Task: estimate the rev-vdW-DF2 result for the reaction HCOOH* + O* → HCOO* + OH* on Mo(110) precovered with 6.2 O per nm² (in-plane cell area 1.12 nm²) (remark: the layer rearranges into a higher form than its reference, and a lower one may exist).
Answer: O-H bond length in the transition state (breaking bond) 1.26 Å, hydrogen-oxygen distance in the activated complex (bond being formed) 1.19 Å, magnitude of the imaginary vibrational wavenumber at the saddle point, slab kept rigid 1026 cm⁻¹, net charge on the adsorbate at the saddle point (Bader partitioning) -1.82 e and ZPE difference between transition state and initial state -0.12 eV